Simulation summary

When HoB₆O₁₂H₃ (R3c) is calculated with HSE06 (remark: 4f levels left out), the calculated bandgap is 7.97 eV.

When C11H12ClF3N2O2RuS (P-1) is calculated with r²SCAN+rVV10 shifted to the HSE06 gap, the long-wavelength limit of the optical refractive index n_∞ is 1.74, the ε_∞ is 3.01, the real refractive index (589 nm) is 1.77, the birefringence in the long-wavelength limit is 0.125, the 589 nm birefringence is 0.140 and the Abbe no. is 31.

When WTaCa₂O₆ (P2₁/m) is calculated with r²SCAN+U, the m_e*[010] is 1.2 mₑ, the electron effective mass m_e* at 13° from c is 4.7 mₑ and the electron effective mass at 13° from the normal to the bc plane is 24 mₑ.

When Na₂RbSbCl₆ (R3) is calculated with HSE06, the calculated direct band gap is 4.55 eV, the calculated band gap with SOC is 4.29 eV and the calculated minimum direct band gap with spin-orbit coupling is 4.34 eV.

When Ga₃Co₂Ti₃ (P6̄2m) is calculated with r2SCAN (remark: metallic, and in good metals electrons carry most of the heat), the K/μ is 1.71, the longitudinal sound velocity v_L is 6.11 km/s, the transverse sound velocity is 3.50 km/s, the mean sound speed is 3.89 km/s, the θ_Debye is 478 K and the minimal lattice thermal conductivity (k_min) is 1.2 W/mK.

We ran r²SCAN+rVV10 on Rb2KBP2 (C2/c) and found that its avg. Bader charge (Rb) is 0.76 e, its avg. Bader charge (K) is 0.80 e, its avg. Bader charge (B) is -1.15 e and its avg. Bader charge (P) is -0.59 e.

We ran r2SCAN on InCu₂Pt₅Ca₂ (P4/mbm) and found that its minimum Pt–Cu interatomic distance is 2.54 Å, its minimum Ca–Cu interatomic distance is 2.68 Å and its minimum Pt–In interatomic distance is 2.84 Å.

We ran r2SCAN on PuCuLiS₃ (P2₁/m) and found that its magnetic moment at the Cu site is -0.13 μ_B and its magnetic moment at the Pu site is 4.18 μ_B.

When AuMgRbTe₂ (Cmme) is calculated with r²SCAN + SOC, the valence-band spin-splitting energy is 0.00 meV, the valence-band spin-splitting coefficient α is 0.00 eV Å, the conduction-band spin splitting is 0.00 meV and the CB spin-splitting coefficient α is 0.00 eV Å.

We ran r2SCAN on SrSbF₅ (Pbcm) and found that its m_e* is 0.74 mₑ.

When VCs₂Cl₄F₂ (C2/m) is calculated with r²SCAN+U+rVV10, the formation energy is -2.29 eV atom⁻¹.

When SrLi₄N₂ (I4₁/amd) is calculated with r2SCAN, the bulk modulus K is 57 GPa.

When Fe₂CsP₅O₁₆ (Pc) is calculated with r²SCAN+U shifted to the HSE06 gap, the direct absorption onset at α = 1 μm⁻¹ is 4.15 eV, the calculated absorption onset energy minus bandgap is 0.00 eV, the direct absorption onset at α = 10 μm⁻¹ is 4.28 eV, the α at 589 nm (direct transitions only) is 0.00 per μm and the maximum theoretical PV efficiency for a 0.5-micrometer-thick absorber (direct absorption only) is 0.0 %.

When PtAgO₂ (C2/m) is calculated with r2SCAN, the hull distance is 51 meV atom⁻¹, the energy of cohesion is 3.99 eV atom⁻¹, the mass density is 10.57 g/cc and the ΔE_f with SOC is -0.442 eV atom⁻¹.

When NiPtZn2 (P4/mmm) is calculated with r2SCAN, the electronic density of states at the Fermi level N(E_F) is 0.29 per eV per atom.

We ran r2SCAN on Pt₂Ni₃Ti₄ (C2/m) and found that its average atomic basin volume of titanium from Bader analysis is 9.9 Å3, its average atomic basin volume of nickel from Bader analysis is 14.1 Å3 and its average atomic basin volume of platinum from Bader analysis is 21.6 Å3.

We ran r2SCAN on AgGdO₂ (P6₃/mmc) and found that its average volume per atom is 17.2 A^3/atom.

We ran r2SCAN on Al₂AuNi₃Zr₂ (P3m1) and found that its ratio of absorption cross-section to particle volume for a small sphere suspended in water at wavelengths of 400 to 700 nm is 11 μm²/μm³ and its ratio of absorption cross-section to particle volume for a small sphere suspended in water at wavelengths of 700 to 1350 nm is 7.1 μm²/μm³.

When Sn₂ZnY (P4/nmm) is calculated with r2SCAN, the Fermi-level density of states g(E_F) in the presence of SOC is 0.39 per eV per atom.

When ordered Cs₀.₅Na₀.₅AgI₂ (I222) is calculated with HSE06, the calculated direct band gap is 3.95 eV, the calculated band gap with SOC is 3.03 eV and the calculated minimum direct band gap with spin-orbit coupling is 3.70 eV.

We ran r²SCAN+rVV10 on C₁₇H₁₂Cl₄N₂O₄ (P1̄) and found that its average atomic basin volume of carbon from Bader analysis is 9.9 Å3, its average atomic basin volume of hydrogen from Bader analysis is 5.1 Å3, its average atomic basin volume of oxygen from Bader analysis is 17.2 Å3, its average atomic basin volume of nitrogen from Bader analysis is 13.1 Å3 and its average atomic basin volume of chlorine from Bader analysis is 29.5 Å3.

When AuK₂H₅ (I4mm) is calculated with r2SCAN, the average volume per atom is 17.2 A^3/atom.

When PdRhLaAs₂ (P4/nmm) is calculated with r2SCAN, the palladium 4d occupation number per atom is 9.3, the occupied Pd 4d band centre relative to E_F is -3.10 eV, the arsenic 4s occupation number per atom is 1.5, the occupied As 4s band centre relative to E_F is -11.65 eV, the arsenic 4p occupation number per atom is 3.5 and the occupied As 4p band centre relative to E_F is -3.88 eV.

We ran r²SCAN+rVV10 on Eu2CdAs2 (Cmc21) and found that its elastic constant C44 is 22.9 GPa, its elastic constant C55 is 39.7 GPa and its elastic constant C66 is 43.1 GPa.

When Ni₂Zr₄S (C2/m) is calculated with r2SCAN, the electronic density of states at the Fermi level N(E_F) is 0.61 per eV per atom.

We ran r2SCAN on In₄PtPdY₂ (Amm2) and found that its elastic constant C11 is 120 GPa, its elastic constant C12 is 93.6 GPa, its elastic constant C13 is 62.8 GPa, its elastic constant C22 is 150 GPa, its elastic constant C23 is 62.7 GPa and its elastic constant C33 is 157 GPa.

When Zn₂Rh₃Nb (P4/mmm) is calculated with r2SCAN, the Im ε_inter at ħω = 3 eV is 20 and the Im ε_inter at ħω = 5 eV is 11.

When BiGaHfO5 (C2/c) is calculated with r2SCAN, the gallium 4p occupation number per atom is 0.8, the gallium 4p band centre (filled states only, valence band top at zero) is -3.57 eV, the hafnium 5d occupation number per atom is 1.7, the hafnium 5d band centre (filled states only, valence band top at zero) is -3.37 eV, the oxygen 2p occupation number per atom is 5.0 and the oxygen 2p band centre (filled states only, valence band top at zero) is -2.39 eV.

We ran r2SCAN on SrAu5Si2Bi (P4/mmm) and found that its bismuth 6p occupation number per atom is 3.3 and its occupied Bi 6p band centre relative to E_F is -3.57 eV.

When SnLaCa₂N (P4/mmm) is calculated with r2SCAN, the magnitude of the N quadrupole coupling constant is 1.21 MHz and the highest N NQR frequency is 0.906 MHz.

When K2LaAtO6 (Fm-3m) is calculated with r2SCAN, the minimum At–O interatomic distance is 1.99 Å, the minimum La–O interatomic distance is 2.35 Å and the minimum K–O interatomic distance is 3.08 Å.

We ran r²SCAN+rVV10 on YTlP₂Se₆ (P2₁) and found that its m_e* is 1.50 mₑ.